Computed values

Compound, Space group, System, Functional, Hole mass (harmonic mean over directions) [m_e], Energy relative to the unstrained cell [meV/atom], "Mean in-plane stress, positive in tension [GPa]"
GeSiO4, No. 13, -1% equibiaxial strain in (001), DFT-PBE, 1.049, 2.969, -5.114